formula; system; method; average bond length for the stretching mode [Å]
α-cristobalite SiO2(101) slab bearing 4.9 single silanols (≡Si-OH) per square nanometer of surface; "band of the O-H stretch of hydrogen-bonded OH bonded to Si (the higher in wavenumber of 2 such; one mode per cell) at the reacting site before the step O-Hf(C5H5)(NMe2)2* → O-HfH(C5H5)(NMe2)* + MeN=CH2 (earlier: HfCp(NMe2)3 binds at O-H and loses NMe2 as HNMe2), supercell cross-section 1.6 nm²"; rev-vdW-DF2; 0.991
Si(100)-(2×1) surface made up of H–Si–Si–OH dimers with all OH groups on one side of the row; band of the O-H stretch of OH bonded to Si (one mode per cell) at the reacting site before the step O-H* + SiMe3(NMe2) → O-SiMe3* + HNMe2, supercell cross-section 1.2 nm²; DFT (PBEsol); 0.974